Computed values

1. sinoite (Si2N2O), phosphorus–phosphorus complex (P_Si–P_Si), defect charge -2, C1 point symmetry: r²SCAN d_min(P–N) at the defect 1.528 angstrom, net μ_spin 0 μ_B